r²SCAN predicts that Cr2Tl (space group I4/mmm) has a volume of 14.9 A^3/atom.